Calculations on CsEuHgTe3 (Cmcm) with r²SCAN+rVV10 yield a Eu 5d PDOS at E_F (states/eV/Eu atom) of 0.063, a Eu 4f PDOS at E_F (states/eV/Eu atom) of 1.76, a Hg 5d PDOS at E_F (states/eV/Hg atom) of 0.037, a Te 5s PDOS at E_F (states/eV/Te atom) of 0.003 and a Te 5p PDOS at E_F (states/eV/Te atom) of 0.51.

With r²SCAN+U shifted to the HSE06 gap, we obtain for Cs2TlNiOF5 (I4mm) an energy at which direct absorption first reaches 1 per micrometre of 3.08 eV, a calculated blueshift of the absorption onset from the bandgap of 0.13 eV, an energy at which direct absorption first reaches 10 per micrometre of 4.86 eV, a linear absorption coefficient (direct transitions, 589 nm) of 0.00 per μm and a theoretical maximum power conversion efficiency of a 0.5 μm thick solar cell from direct absorption of 3.6 %.

With r²SCAN+U, we obtain for NiGa2CrO6 (C2/c) a Ni local moment of 1.65 Bohr magnetons and a Cr local moment of 1.86 Bohr magnetons.

With r2SCAN, we obtain for WMo3 (C2/m) a cell volume per atom of 15.7 Å^3/atom.

Calculations on Sc7Hf (Immm) with r2SCAN yield a ρλ product along the least favorable axis of 63.7 ×10⁻¹⁶ Ω m².

Calculations on CsBaMnO4 (Pnma) with r²SCAN+U yield an average electron effective mass of 3.50 m_e.

With r2SCAN, we obtain for VNiB (Cmcm) an unscreened plasma frequency of 3.38 eV, a v_F,rms of 2.55 ×10⁵ m/s, a ρλ of 12.2 ×10⁻¹⁶ Ω m², a ħω_p,min of 2.26 eV, a max. plasma freq. of 3.98 eV and an electrical resistivity times electron mean free path (ρ·λ) for transport along the best axis of 8.40 ×10⁻¹⁶ Ω m².

With r²SCAN+rVV10 shifted to the HSE06 gap, we obtain for C17H17ClIN3O (Cc) a refractive index in the long-wavelength limit of 1.75, a high-frequency dielectric constant ε_∞ of 3.07, an index of refraction at 589 nm of 1.79, an optical anisotropy Δn in the long-wavelength limit of 0.143, a birefringence at 589 nm of 0.157 and an Abbe number V_d of 23.

With r²SCAN+rVV10, we obtain for Ba2SrSn2Sb4 (C2/m) an unscreened plasma frequency of 2.47 eV, a v_F,rms of 5.06 ×10⁵ m/s, a ρλ of 45.5 ×10⁻¹⁶ Ω m², a ħω_p,min of 1.14 eV, a max. plasma freq. of 3.38 eV and an electrical resistivity times electron mean free path (ρ·λ) for transport along the best axis of 25.6 ×10⁻¹⁶ Ω m².

With r2SCAN, we obtain for Nb3VGa2C2 (P3m1) an occupation n_4p per Ga atom of 2.1, a Ga 4p-band center vs. E_F (occupied states) of -3.07 eV, an occupation n_2p per C atom of 3.2 and a C 2p-band center vs. E_F (occupied states) of -4.69 eV.

With r²SCAN+rVV10, we obtain for Fr3Rb2AuSb2 (R-3m) a mean net atomic charge of Fr from Bader analysis of 0.67 e, a mean net atomic charge of Rb from Bader analysis of 0.70 e, a mean net atomic charge of Au from Bader analysis of -0.80 e and a mean net atomic charge of Sb from Bader analysis of -1.31 e.

With r²SCAN+rVV10, we obtain for (CH6N3)(BF4) (R3m) a modulus of rigidity (G) of 7.9 GPa, a Young's modulus of 21.2 GPa, a lateral contraction ratio ν of 0.34, a ρ of 1.89 g cm⁻³, a bulk modulus of 16.5 GPa and a universal elastic anisotropy index of 4.1.

Calculations on LaTaSe3 (C2/m) with r2SCAN yield an average interband contribution to Im(ε) in the 800–2500 nm range of 3.1.

With r²SCAN+rVV10, we obtain for NH4SCN (P2_1/c) an average Bader volume of C of 11.9 Å3, an average Bader volume of H of 2.8 Å3, an average Bader volume of N of 18.5 Å3 and an average Bader volume of S of 29.8 Å3.

Calculations on Li2TlAlTe4 (I-4) with r²SCAN+rVV10 yield an occupation n_5p per Te atom of 4.6 and an occupied Te 5p band center relative to the valence band maximum of -1.57 eV.

Calculations on Rh3Cu5 (R-3m) with r2SCAN (remark: metallic, and in good metals electrons carry most of the heat) yield a ratio of bulk to shear moduli (K/G) of 2.73, a compressional wave velocity of 5.31 km/s, a shear-wave speed c_s of 2.63 km/s, an average sound velocity of 2.95 km/s, a Debye temperature T_D of 378 K and an amorphous limit of the lattice thermal conductivity of 1.1 W m-1 K-1.

Calculations on Sc6NiRh5 (Immm) with r2SCAN yield a bare Drude plasma energy of 4.43 eV, a minimum unscreened ħω_p over polarizations of 3.73 eV, a lowest plasmon energy of 11.14 eV, a Q_LSP (−ε′/ε″) at 633 nm of 0.57, a solar-weighted absorptance of an optically thick sample of 41 % and a T_vis of a 10 nm film of 48 %.

With r²SCAN+rVV10, we obtain for C9H10AgNO2 (P2_1) a calculated E_g^dir of 3.80 eV.

Calculations on RbYTe2O8 (C2/c) with r2SCAN yield a cell volume per atom of 13.3 Å^3/atom.

Calculations on ScPdSi (P-62m) with r2SCAN yield a shortest Pd–Si bond length of 2.52 Å and a shortest Sc–Si bond length of 2.78 Å.

Calculations on Y8CuAl3 (P6_3mc) with r2SCAN yield an average Bader volume of Y of 20.1 Å3, an average Bader volume of Cu of 34.7 Å3 and an average Bader volume of Al of 40.4 Å3.

With r2SCAN, we obtain for LaMg2Ag2Sn2 (R-3m) an average Bader volume of La of 25.3 Å3, an average Bader volume of Mg of 6.8 Å3, an average Bader volume of Ag of 27.1 Å3 and an average Bader volume of Sn of 34.7 Å3.

Calculations on CeCl3F (C2/m) with HSE06 yield a calculated bandgap of 2.09 eV.

Calculations on KV2SbO8 (Pnma) with r2SCAN yield a C11 of 46.4 GPa, a C12 of 25.8 GPa, a C13 of 10.7 GPa, a C22 of 148 GPa, a C23 of 18.9 GPa and a C33 of 68.5 GPa.

With r2SCAN, we obtain for 119Sn Mössbauer spectroscopy of CsGaSn2F8 (P-1) an isomeric shift of Sn referred to CaSnO3 or SnO2 of 3.32 mm/s, a quadrupole splitting (QS) at the Sn site of 2.07 mm/s, a principal EFG component V_zz at the Sn site of -24.6 ×10²¹ V/m² and an asymmetry parameter η of the Sn EFG tensor of 0.29.

With r²SCAN+rVV10, we obtain for Sc2OBr3 (C2/m) an energy above hull (E_hull) of 6 meV per atom, a cohesive energy per atom of 5.04 eV atom⁻¹ and a ρ of 4.01 g cm⁻³.

With r2SCAN, we obtain for V5Fe4Ru (P4/mmm) a shortest V–Fe bond length of 2.52 Å and a shortest V–Ru bond length of 2.59 Å.

Calculations on YVRh2Sb2 (Pmn2_1) with r2SCAN yield a net magnetization of 0.00 Bohr magnetons per atom.

Calculations on Na2MgScF7 (Imma) with r²SCAN + spin-orbit coupling yield a r²SCAN energy gap with spin-orbit interaction of 7.08 eV.

Calculations on C5H4NI (Fdd2) with r²SCAN+rVV10 yield a C11 of 15.7 GPa, a C12 of 7.9 GPa, a C13 of 5.5 GPa, a C22 of 10.9 GPa, a C23 of 8.0 GPa and a C33 of 64.4 GPa.

With r²SCAN+rVV10, we obtain for NiPaSn2S5 (Cmc2_1) a Ni-projected spin moment magnitude from a calculation with spin-orbit coupling of 0.76 Bohr magnetons.

Calculations on NbS4I (C2/c) with r²SCAN+rVV10 yield an average interband contribution to Im(ε) in the 800–2500 nm range of 1.7.